At the r2SCAN shifted to the HSE06 gap level, F10 Na4 Pa1 (P4/m) shows a zero-frequency electronic refractive index of 1.49, an electronic contribution to the dielectric constant of 2.21, an optical constant n at 589 nm of 1.51, a birefringence in the long-wavelength limit of 0.116, a birefringence at 589 nm of 0.138 and an Abbe's number of 35.

At the r2SCAN+rVV10 shifted to the HSE06 gap level, Cs2Mg3Br8 (C2/m) shows a zero-frequency electronic refractive index of 1.71, an electronic contribution to the dielectric constant of 2.94, an optical constant n at 589 nm of 1.74, a birefringence in the long-wavelength limit of 0.016, a birefringence at 589 nm of 0.018 and an Abbe's number of 37.

According to r2SCAN+rVV10 shifted to the HSE06 gap, Rb3La2PmSe6 (C2/m) has a zero-frequency electronic refractive index of 2.24, an electronic contribution to the dielectric constant of 5.02, an optical constant n at 589 nm of 2.39, a birefringence in the long-wavelength limit of 0.118, a birefringence at 589 nm of 0.160 and an Abbe's number of 11.

According to r2SCAN+rVV10 shifted to the HSE06 gap, 3R-niobium disulfide has a zero-frequency electronic refractive index of 4.48, an electronic contribution to the dielectric constant of 20.1, an optical constant n at 589 nm of 2.90, a birefringence in the long-wavelength limit of 1.945, a birefringence at 589 nm of 0.652 and an energy at which direct absorption first reaches 1 per micrometre of 0.67 eV.

According to r2SCAN shifted to the HSE06 gap, Cu1 F6 Na1 Pb1 (P312) has a zero-frequency electronic refractive index of 1.86, an electronic contribution to the dielectric constant of 3.48, an optical constant n at 589 nm of 2.21, a birefringence in the long-wavelength limit of 0.077, a birefringence at 589 nm of 0.210 and an energy at which direct absorption first reaches 1 per micrometre of 2.44 eV.

At the r2SCAN+rVV10 shifted to the HSE06 gap level, Br3 H1 Y1 (P2/c) shows a zero-frequency electronic refractive index of 1.77, an electronic contribution to the dielectric constant of 3.12, an optical constant n at 589 nm of 1.81, a birefringence in the long-wavelength limit of 0.048, a birefringence at 589 nm of 0.052 and an Abbe's number of 28.

At the r2SCAN+rVV10 shifted to the HSE06 gap level, C2H2BNF4 (P21) shows a zero-frequency electronic refractive index of 1.47, an electronic contribution to the dielectric constant of 2.15, an optical constant n at 589 nm of 1.48, a birefringence in the long-wavelength limit of 0.121, a birefringence at 589 nm of 0.128 and an Abbe's number of 72.

At the r2SCAN shifted to the HSE06 gap level, Ag1 Co1 Se2 (R3m) shows a zero-frequency electronic refractive index of 3.75, an electronic contribution to the dielectric constant of 14.1, an optical constant n at 589 nm of 4.19, a birefringence in the long-wavelength limit of 0.094, a birefringence at 589 nm of 1.250 and an energy at which direct absorption first reaches 1 per micrometre of 1.60 eV.

According to r2SCAN+U shifted to the HSE06 gap, Mn4 O15 Si5 (P-1) has a zero-frequency electronic refractive index of 1.77, an electronic contribution to the dielectric constant of 3.12, an optical constant n at 589 nm of 1.82, a birefringence in the long-wavelength limit of 0.030, a birefringence at 589 nm of 0.040 and an energy at which direct absorption first reaches 1 per micrometre of 2.65 eV.

According to r2SCAN+U shifted to the HSE06 gap, RaEu2NiO5 (Immm) has a zero-frequency electronic refractive index of 2.16, an electronic contribution to the dielectric constant of 4.67, an optical constant n at 589 nm of 2.35, a birefringence in the long-wavelength limit of 0.153, a birefringence at 589 nm of 0.286 and an energy at which direct absorption first reaches 1 per micrometre of 2.59 eV.

According to r2SCAN shifted to the HSE06 gap, Cu1 O8 S2 Tl1 (P-3) has a zero-frequency electronic refractive index of 2.32, an electronic contribution to the dielectric constant of 5.38, an optical constant n at 589 nm of 1.43, a birefringence in the long-wavelength limit of 0.097, a birefringence at 589 nm of 0.390 and an energy at which direct absorption first reaches 1 per micrometre of 1.35 eV.

At the r2SCAN+rVV10 shifted to the HSE06 gap level, Ba2 Cl3 H1 (Ibam) shows a zero-frequency electronic refractive index of 1.79, an electronic contribution to the dielectric constant of 3.22, an optical constant n at 589 nm of 1.82, a birefringence in the long-wavelength limit of 0.012, a birefringence at 589 nm of 0.014 and an Abbe's number of 37.